DFT results

Task: estimate the transition-state theory on HSE06-D3(BJ)//r2SCAN+rVV10 result for dichlorobis(cyclopentadienyl)hafnium adsorbed on a full inhibitor layer of (dimethylamino)trimethylsilane (bound by SiMe3(NMe2) + H* → SiC3H9* + C2H7N; 2.5 per nm²) on a-HfO2 with a surface OH coverage of 6.7 per nm² (1.19 nm² surface unit cell) (remark: not checked against measurements; one patch of a glass that a learned potential made; with estimated vibrations).
Answer: molecular desorption activation energy from the local Arrhenius slope at 250 °C 0.84 eV, log10[k_des,mol (s⁻¹)] at 150 °C 7.6, log10[k_des,mol (s⁻¹)] at 250 °C 9.6 and log10[k_des,mol (s⁻¹)] at 350 °C 10.8

Task: estimate the transition-state theory on ωB97M-V//r2SCAN+rVV10 result for PH3 adsorbed on a-Al2O3 with a surface OH coverage of 7.2 per nm² (1.11 nm² surface unit cell) (remark: not checked against measurements; includes a surface proton's move; one patch of a glass that a learned potential made; the slab has a lower form).
Answer: molecular desorption activation energy from the local Arrhenius slope at 250 °C 0.36 eV, log10[k_des,mol (s⁻¹)] at 150 °C 10.4, log10[k_des,mol (s⁻¹)] at 250 °C 11.3, log10[k_des,mol (s⁻¹)] at 350 °C 11.8 and log10[k_des,mol (s⁻¹)] at 450 °C 12.2

Task: estimate the transition-state theory on rev-vdW-DF2//r2SCAN+rVV10 result for bis(diethylamino)silane adsorbed on clean (110) surface of molybdenum (1.12 nm² surface unit cell) (remark: this method missed its lab check on desorption; crowded by its periodic images).
Answer: molecular desorption activation energy from the local Arrhenius slope at 250 °C 3.23 eV, log10[k_des,mol (s⁻¹)] at 150 °C -18.0, log10[k_des,mol (s⁻¹)] at 250 °C -10.6, log10[k_des,mol (s⁻¹)] at 350 °C -5.6 and log10[k_des,mol (s⁻¹)] at 450 °C -2.0

Task: estimate the transition-state theory on rev-vdW-DF2//r2SCAN+rVV10 result for bis(cyclopentadienyl)cobalt adsorbed on clean (110) surface of tungsten (1.13 nm² surface unit cell) (remark: this method missed its lab check on desorption; the adsorbed molecule has a nearly broken bond).
Answer: molecular desorption activation energy from the local Arrhenius slope at 250 °C 3.88 eV, log10[k_des,mol (s⁻¹)] at 150 °C -26.8, log10[k_des,mol (s⁻¹)] at 250 °C -17.9, log10[k_des,mol (s⁻¹)] at 350 °C -11.9 and log10[k_des,mol (s⁻¹)] at 450 °C -7.6

Q: What does transition-state theory on optB88-vdW//r2SCAN+rVV10 give for tricarbonyl(trimethylenemethane)ruthenium adsorbed on a full inhibitor layer of trimethoxy(propyl)silane (bound by Si(nPr)(OMe)3 → SiC5H13O2* + CH3O*; 1.7 per nm²), less one molecule per cell, on clean TiN(100) surface (1.78 nm² surface unit cell) (remark: not checked against measurements; with estimated vibrations)?
A: The molecular desorption activation energy from the local Arrhenius slope at 250 °C is 1.54 eV, the log10[k_des,mol (s⁻¹)] at 150 °C is 1.0, the log10[k_des,mol (s⁻¹)] at 250 °C is 4.5 and the log10[k_des,mol (s⁻¹)] at 350 °C is 6.9.

Q: What does transition-state theory on r2SCAN+rVV10 give for RuO4 adsorbed on a full inhibitor layer of methanesulfonic acid (bound by MeSO3H → CH3SO3* + ½ H2; 5.7 per nm²), less one molecule per cell, on bare Ru(0001) (1.57 nm² cell) (remark: not checked against measurements; with estimated vibrations)?
A: The molecular desorption activation energy from the local Arrhenius slope at 250 °C is 3.21 eV, the log10 of the attempt frequency for molecular desorption in s⁻¹ at 250 °C is 17.7, the log10[k_des,mol (s⁻¹)] at 150 °C is -20.6, the log10[k_des,mol (s⁻¹)] at 250 °C is -13.2 and the log10[k_des,mol (s⁻¹)] at 350 °C is -8.3.

Task: estimate the transition-state theory on r2SCAN+rVV10 result for bis(ethylbenzene)molybdenum adsorbed on a full inhibitor layer of bis(dimethylamino)dimethylsilane (bound by SiMe2(NMe2)2 + H* → SiC4H12N* + C2H7N; 2.1 per nm²) on a-SiO2 with a surface OH coverage of 4.1 per nm² (1.45 nm² surface unit cell) (remark: not checked against measurements; one patch of a glass that a learned potential made; the slab has a lower form; with estimated vibrations).
Answer: molecular desorption activation energy from the local Arrhenius slope at 250 °C 0.62 eV, log10 of the attempt frequency for molecular desorption in s⁻¹ at 250 °C 18.4, log10[k_des,mol (s⁻¹)] at 150 °C 11.0 and log10[k_des,mol (s⁻¹)] at 250 °C 12.5

Q: What does transition-state theory on HSE06-D3(BJ)//r2SCAN+rVV10 give for (benzene)(1,3-cyclohexadiene)ruthenium adsorbed on a full inhibitor layer of acetic acid (bound by AcOH + NH2* → C2H3O2* + NH3; 4.3 per nm²), less one molecule per cell, on amorphous Si3N4 film surface with NH2 and NH site densities of 4.3 and 4.3 nm⁻², respectively (1.16 nm² surface unit cell) (remark: not checked against measurements; one patch of a glass that a learned potential made; the slab has a lower form; with estimated vibrations)?
A: The molecular desorption activation energy from the local Arrhenius slope at 250 °C is 0.73 eV, the log10[k_des,mol (s⁻¹)] at 150 °C is 9.2, the log10[k_des,mol (s⁻¹)] at 250 °C is 10.9 and the log10[k_des,mol (s⁻¹)] at 350 °C is 12.0.

Task: estimate the transition-state theory on optB88-vdW//r2SCAN+rVV10 result for MoF6 adsorbed on bare Cu(100) (1.01 nm² cell) (remark: not checked against measurements).
Answer: molecular desorption activation energy from the local Arrhenius slope at 250 °C 1.27 eV, log10[k_des,mol (s⁻¹)] at 150 °C 0.1, log10[k_des,mol (s⁻¹)] at 250 °C 3.0, log10[k_des,mol (s⁻¹)] at 350 °C 4.9 and log10[k_des,mol (s⁻¹)] at 450 °C 6.3

Q: What does transition-state theory on optB88-vdW//r2SCAN+rVV10 give for Si2H6 adsorbed on a-Si2N2O surface with 1.7 NH2 nm⁻², 3.4 OH nm⁻² and 3.4 NH nm⁻² (1.18 nm² surface unit cell) (remark: not checked against measurements; one patch of a glass that a learned potential made; the slab has a lower form)?
A: The molecular desorption activation energy from the local Arrhenius slope at 250 °C is 0.46 eV, the log10[k_des,mol (s⁻¹)] at 150 °C is 10.2, the log10[k_des,mol (s⁻¹)] at 250 °C is 11.2, the log10[k_des,mol (s⁻¹)] at 350 °C is 11.9 and the log10[k_des,mol (s⁻¹)] at 450 °C is 12.4.